Calculated properties

crystal & symmetry & case & theory & remark & result \\
\hline
(010) FeNiB$_2$ surface & Pmc2$_1$, no. 26 & 11.7 Å film & PET-OMat-S (machine-learned potential) & - & surface energy 2.31 J/m² \\
FeNbSe$_4$ & Cm, no. 8 & sheet, 2 layers & PBE+D3(BJ) & doubtful & density of states within about 0.2 eV of the Fermi level 0.291 states/eV per atom \\